Calculated properties

Calculations on a carbon-for-selenium substitution in MgZn₃Se₄ (No. 215) (ordered alloy, elemental reference states for all atomic chemical potentials) with r2SCAN with HSE06 band edges (remark: not checked against measurements) yield a formation energy with Fermi level in mid gap of 5.59 eV and a most stable charge with Fermi level in mid gap of -1 e.
With HSE06, we obtain for a platinum-for-zinc substitution in Zn₄SeS₃ (No. 215) (ordered alloy, elemental reference states for all atomic chemical potentials) (remark: a hybrid suits this metal reservoir poorly; not checked against measurements) a formation energy with Fermi level in mid gap of 2.96 eV, a most stable charge with Fermi level in mid gap of 0.00 e, a formation energy with Fermi level at valence band top (charge +1) of 2.28 eV, a formation energy with Fermi level at valence band top (charge 0) of 2.96 eV, a formation energy with Fermi level at valence band top (charge -1) of 4.71 eV and a formation energy with Fermi level at valence band top (charge -2) of 7.42 eV.
Calculations on a zirconium-for-cadmium substitution in Mg₃CdTe₄ (No. 215) (ordered alloy, elemental reference states for all atomic chemical potentials) with HSE06 (remark: a hybrid suits this metal reservoir poorly; not checked against measurements) yield a formation energy with Fermi level in mid gap of 0.54 eV, a most stable charge with Fermi level in mid gap of 1 e, a formation energy with Fermi level at valence band top (charge +2) of -1.83 eV, a formation energy with Fermi level at valence band top (charge +1) of -0.84 eV and a formation energy with Fermi level at valence band top (charge 0) of 1.10 eV.
Calculations on an arsenic-for-tellurium substitution in BiSbTe₃ (No. 10) (ordered-alloy host, defect on the 2n position with 1 Sb and 2 Bi neighbours (mean distance 3.04 Å), pure elements as chemical-potential references, Δμ = 0) with HSE06 (remark: an unsure finite-size correction; not checked against measurements) yield a formation energy with Fermi level in mid gap of 0.57 eV, a most stable charge with Fermi level in mid gap of -1 e and a formation energy with Fermi level at valence band top (charge -1) of 0.89 eV.
Calculations on a barium-for-lead substitution in clausthalite (PbSe) (chemical potentials referenced to the elemental phases) with r2SCAN+rVV10 with HSE06 band edges (remark: not checked against measurements) yield a formation energy with Fermi level in mid gap of -3.27 eV and a most stable charge with Fermi level in mid gap of 0.00 e.
With r2SCAN with HSE06 band edges, we obtain for Cr on Pb's site in PbZrO3 (Pbam) (on the 4g site with 4 O neighbours at a mean 2.50 Å, with the pure elements as reservoirs) (remark: not checked against measurements) a formation energy with Fermi level in mid gap of -0.77 eV and a most stable charge with Fermi level in mid gap of 1 e.
Calculations on a nickel-for-niobium substitution in ζ-Nb₂O₅ (chemical potentials referenced to the elemental phases) with rev-vdW-DF2 with HSE06 band edges (remark: not checked against measurements) yield a formation energy with Fermi level in mid gap of 8.78 eV and a most stable charge with Fermi level in mid gap of -1 e.
With r2SCAN with HSE06 band edges, we obtain for interstitial Pt in rutile GeO2 (P42/mnm) (with the pure elements as reservoirs) (remark: a lower state may be missing; not checked against measurements) a formation energy with Fermi level in mid gap of 6.63 eV and a most stable charge with Fermi level in mid gap of 2 e.
Calculations on Zr on Cd's site in zinc-blende CdTe (F-43m) (with the pure elements as reservoirs) with HSE06 (remark: a hybrid suits this metal reservoir poorly; not checked against measurements) yield a formation energy with Fermi level in mid gap of 0.23 eV, a most stable charge with Fermi level in mid gap of 2 e, a formation energy with Fermi level at valence band top (charge +2) of -1.35 eV, a formation energy with Fermi level at valence band top (charge +1) of -0.55 eV and a formation energy with Fermi level at valence band top (charge 0) of 0.94 eV.
Calculations on Re on In's site in zinc-blende InSb (F-43m) (with the pure elements as reservoirs) with r2SCAN+rVV10 with HSE06 band edges (remark: an unsure finite-size correction; not checked against measurements) yield a formation energy with Fermi level in mid gap of 3.60 eV and a most stable charge with Fermi level in mid gap of 0.00 e.
Calculations on a platinum-for-strontium substitution in cubic perovskite SrTiO₃ (chemical potentials referenced to the elemental phases) with rev-vdW-DF2 with HSE06 band edges (remark: not checked against measurements) yield a formation energy with Fermi level in mid gap of 8.01 eV and a most stable charge with Fermi level in mid gap of 0.00 e.
With HSE06, we obtain for a scandium-for-lead substitution in Pb₂ZrTiO₆ (No. 160) (Wyckoff 3a site with 9 O neighbours, mean distance 2.77 Å, chemical potentials set to the elemental phases) (remark: a hybrid suits this metal reservoir poorly; not checked against measurements) a formation energy with Fermi level in mid gap of -4.85 eV, a most stable charge with Fermi level in mid gap of 1 e and a formation energy with Fermi level at valence band top (charge +1) of -6.81 eV.
Calculations on Bi on Sc's site in cubic Sc2O3 (Ia-3) (on the 8a site with 6 O neighbours at a mean 2.12 Å, with the pure elements as reservoirs) with rev-vdW-DF2 with HSE06 band edges (remark: not checked against measurements) yield a formation energy with Fermi level in mid gap of 7.00 eV and a most stable charge with Fermi level in mid gap of 0.00 e.
Calculations on palladium in an interstitial position in α-MoTe₂ (chemical potentials referenced to the elemental phases) with HSE06 (remark: a lower state may be missing; a hybrid suits this metal reservoir poorly; not checked against measurements) yield a formation energy with Fermi level in mid gap of 0.37 eV, a most stable charge with Fermi level in mid gap of 0.00 e and a formation energy with Fermi level at valence band top (charge 0) of 0.37 eV.
Calculations on a titanium-for-aluminum substitution in GaAlSb₂ (No. 115) (ordered alloy, elemental reference states for all atomic chemical potentials) with HSE06 (remark: a hybrid suits this metal reservoir poorly; not checked against measurements) yield a formation energy with Fermi level in mid gap of 0.85 eV, a most stable charge with Fermi level in mid gap of 0.00 e, a formation energy with Fermi level at valence band top (charge 0) of 0.85 eV and a formation energy with Fermi level at valence band top (charge -1) of 1.59 eV.
Calculations on K on Mo's site in 3R-MoS2 (R3m) (with the pure elements as reservoirs) with rev-vdW-DF2 with HSE06 band edges (remark: not checked against measurements) yield a formation energy with Fermi level in mid gap of 6.94 eV and a most stable charge with Fermi level in mid gap of -1 e.
With r2SCAN with HSE06 band edges, we obtain for a cerium-for-aluminum substitution in Al₇BN₈ (No. 8) (ordered alloy, 4b site with 4 N nearest neighbors at an average distance of 1.90 Å, chemical potentials set to those of the pure elements) (remark: not converged with the cell's size; not checked against measurements) a formation energy with Fermi level in mid gap of 2.18 eV and a most stable charge with Fermi level in mid gap of 1 e.
With HSE06, we obtain for an antimony-for-carbon substitution in Si₂CN₄ (No. 41) (chemical potentials referenced to the elemental phases) (remark: not checked against measurements) a formation energy with Fermi level in mid gap of 3.25 eV, a most stable charge with Fermi level in mid gap of -1 e, a formation energy with Fermi level at valence band top (charge +1) of 3.49 eV, a formation energy with Fermi level at valence band top (charge 0) of 4.17 eV, a formation energy with Fermi level at valence band top (charge -1) of 6.14 eV and a formation energy with Fermi level at valence band top (charge -2) of 11.10 eV.
Calculations on Ca on Ga's site in GaAl3P4 (P-43m) (an ordered alloy, with the pure elements as reservoirs) with r2SCAN with HSE06 band edges (remark: not converged with the cell's size; not checked against measurements) yield a formation energy with Fermi level in mid gap of 0.55 eV and a most stable charge with Fermi level in mid gap of -1 e.
With r2SCAN with HSE06 band edges, we obtain for a calcium-for-gallium substitution in GaAl₇N₈ (No. 8) (ordered alloy, elemental reference states for all atomic chemical potentials) (remark: not converged with the cell's size; not checked against measurements) a formation energy with Fermi level in mid gap of 1.38 eV and a most stable charge with Fermi level in mid gap of -1 e.
Calculations on a cobalt-for-aluminum substitution in InAl₃P₄ (No. 215) (ordered alloy, elemental reference states for all atomic chemical potentials) with r2SCAN with HSE06 band edges (remark: not checked against measurements) yield a formation energy with Fermi level in mid gap of 1.99 eV and a most stable charge with Fermi level in mid gap of -1 e.
With rev-vdW-DF2 with HSE06 band edges, we obtain for Na on Al's site in Ga7AlAs8 (F-43m) (an ordered alloy, with the pure elements as reservoirs) (remark: not checked against measurements) a formation energy with Fermi level in mid gap of 2.53 eV and a most stable charge with Fermi level in mid gap of -2 e.
With HSE06, we obtain for a platinum-for-aluminum substitution in luzonite Ga₃AlAs₄ (ordered alloy, elemental reference states for all atomic chemical potentials) (remark: a lower state may be missing; a hybrid suits this metal reservoir poorly; not checked against measurements) a formation energy with Fermi level in mid gap of 2.24 eV, a most stable charge with Fermi level in mid gap of -1 e, a formation energy with Fermi level at valence band top (charge 0) of 2.27 eV and a formation energy with Fermi level at valence band top (charge -1) of 3.07 eV.
With rev-vdW-DF2 with HSE06 band edges, we obtain for a germanium-for-selenium substitution in MgZnSe₂ (No. 115) (ordered alloy, elemental reference states for all atomic chemical potentials) (remark: not checked against measurements) a formation energy with Fermi level in mid gap of 3.98 eV and a most stable charge with Fermi level in mid gap of 0.00 e.